Relaxed structures from a DFT study of P (Cmce); black-phosphorus-type structure, axes a < c < b, in tension along [010]

They can include metastable forms, forms that only their symmetry keeps from distorting, and reference structures, such as a clean host or a free molecule. Many lattices were held, and may come from another functional.

The crystal (P), relaxed in r2SCAN+rVV10 with its tensile strain held at 1% and its other strains free:
{"group": "Cmce", "cell": {"a": 3.299, "b": 10.787, "c": 4.468}, "sites": [["P", "8f", 0, 0.0982, 0.0853]]}

The crystal (P), relaxed in r2SCAN+rVV10 with its tensile strain held at 2.5% and its other strains free:
{"group": "Cmce", "cell": {"a": 3.297, "b": 10.948, "c": 4.473}, "sites": [["P", "8f", 0, 0.0968, 0.0855]]}

The crystal (P), relaxed in r2SCAN+rVV10 with its tensile strain held at 5% and its other strains free:
{"group": "Cmce", "cell": {"a": 3.295, "b": 11.215, "c": 4.484}, "sites": [["P", "8f", 0, 0.0945, 0.5859]]}

The crystal (P), relaxed in r2SCAN+rVV10 with its tensile strain held at 7.5% and its other strains free:
{"group": "Cmce", "cell": {"a": 3.293, "b": 11.482, "c": 4.497}, "sites": [["P", "8f", 0, 0.0922, 0.0864]]}

The crystal (P), relaxed in r2SCAN+rVV10 with its tensile strain held at 10% and its other strains free:
{"group": "Cmce", "cell": {"a": 3.291, "b": 11.749, "c": 4.508}, "sites": [["P", "8f", 0, 0.0901, 0.0868]]}

The crystal (P), relaxed in r2SCAN+rVV10 with its tensile strain held at 15% and its other strains free:
{"group": "Cmce", "cell": {"a": 3.289, "b": 12.283, "c": 4.527}, "sites": [["P", "8f", 0, 0.086, 0.0876]]}

The crystal (P), relaxed in r2SCAN+rVV10 with its tensile strain held at 12.5% and its other strains free:
{"group": "Cmce", "cell": {"a": 3.29, "b": 12.016, "c": 4.517}, "sites": [["P", "8f", 0, 0.088, 0.0872]]}

The crystal (P), relaxed in rev-vdW-DF2 with its tensile strain held at 1% and its other strains free:
{"group": "Cmce", "cell": {"a": 3.329, "b": 10.615, "c": 4.36}, "sites": [["P", "8f", 0, 0.102, 0.4217]]}

The crystal (P), relaxed in rev-vdW-DF2 with its tensile strain held at 2.5% and its other strains free:
{"group": "Cmce", "cell": {"a": 3.326, "b": 10.773, "c": 4.368}, "sites": [["P", "8f", 0, 0.1006, 0.0787]]}

The crystal (P), relaxed in rev-vdW-DF2 with its tensile strain held at 5% and its other strains free:
{"group": "Cmce", "cell": {"a": 3.322, "b": 11.035, "c": 4.385}, "sites": [["P", "8f", 0, 0.0982, 0.5793]]}

The crystal (P), relaxed in rev-vdW-DF2 with its tensile strain held at 7.5% and its other strains free:
{"group": "Cmce", "cell": {"a": 3.319, "b": 11.298, "c": 4.405}, "sites": [["P", "8f", 0, 0.0958, 0.0802]]}

The crystal (P), relaxed in rev-vdW-DF2 with its tensile strain held at 10% and its other strains free:
{"group": "Cmce", "cell": {"a": 3.317, "b": 11.561, "c": 4.42}, "sites": [["P", "8f", 0, 0.0935, 0.0808]]}

The crystal (P), relaxed in rev-vdW-DF2 with its tensile strain held at 12.5% and its other strains free:
{"group": "Cmce", "cell": {"a": 3.316, "b": 11.824, "c": 4.434}, "sites": [["P", "8f", 0, 0.0913, 0.5813]]}

The crystal (P), relaxed in rev-vdW-DF2 with its tensile strain held at 15% and its other strains free:
{"group": "Cmce", "cell": {"a": 3.314, "b": 12.086, "c": 4.448}, "sites": [["P", "8f", 0, 0.0892, 0.0819]]}

The crystal (P), relaxed in rev-vdW-DF2 with its tensile strain held at 17.5% and its other strains free:
{"group": "Cmce", "cell": {"a": 3.312, "b": 12.349, "c": 4.461}, "sites": [["P", "8f", 0, 0.0872, 0.0824]]}

The crystal (P), relaxed in rev-vdW-DF2 with its tensile strain held at 8.75% and its other strains free:
{"group": "Cmce", "cell": {"a": 3.318, "b": 11.43, "c": 4.411}, "sites": [["P", "8f", 0, 0.0947, 0.0804]]}

The crystal (P), relaxed in rev-vdW-DF2 with its tensile strain held at 11.23% and its other strains free:
{"group": "Cmce", "cell": {"a": 3.316, "b": 11.69, "c": 4.426}, "sites": [["P", "8f", 0, 0.0924, 0.081]]}

The crystal (P), relaxed in optB88-vdW with its tensile strain held at 1% and its other strains free:
{"group": "Cmce", "cell": {"a": 3.336, "b": 10.831, "c": 4.475}, "sites": [["P", "8f", 0, 0.0996, 0.0824]]}

The crystal (P), relaxed in optB88-vdW with its tensile strain held at 2.5% and its other strains free:
{"group": "Cmce", "cell": {"a": 3.334, "b": 10.992, "c": 4.479}, "sites": [["P", "8f", 0, 0.0983, 0.0825]]}

The crystal (P), relaxed in optB88-vdW with its tensile strain held at 5% and its other strains free:
{"group": "Cmce", "cell": {"a": 3.332, "b": 11.26, "c": 4.488}, "sites": [["P", "8f", 0, 0.096, 0.0829]]}

The crystal (P), relaxed in optB88-vdW with its tensile strain held at 7.5% and its other strains free:
{"group": "Cmce", "cell": {"a": 3.33, "b": 11.528, "c": 4.501}, "sites": [["P", "8f", 0, 0.0937, 0.0834]]}

The crystal (P), relaxed in optB88-vdW with its tensile strain held at 10% and its other strains free:
{"group": "Cmce", "cell": {"a": 3.327, "b": 11.796, "c": 4.513}, "sites": [["P", "8f", 0, 0.0915, 0.5839]]}

The crystal (P), relaxed in optB88-vdW with its tensile strain held at 12.5% and its other strains free:
{"group": "Cmce", "cell": {"a": 3.326, "b": 12.064, "c": 4.523}, "sites": [["P", "8f", 0, 0.0894, 0.0843]]}

The crystal (P), relaxed in optB88-vdW with its tensile strain held at 15% and its other strains free:
{"group": "Cmce", "cell": {"a": 3.325, "b": 12.332, "c": 4.531}, "sites": [["P", "8f", 0, 0.0873, 0.5847]]}

The crystal (P), relaxed in optB88-vdW with its tensile strain held at 17.5% and its other strains free:
{"group": "Cmce", "cell": {"a": 3.324, "b": 12.6, "c": 4.533}, "sites": [["P", "8f", 0, 0.0854, 0.0848]]}

The crystal (P), relaxed in optB88-vdW with its tensile strain held at 11.25% and its other strains free:
{"group": "Cmce", "cell": {"a": 3.327, "b": 11.93, "c": 4.513}, "sites": [["P", "8f", 0, 0.0904, 0.0839]]}
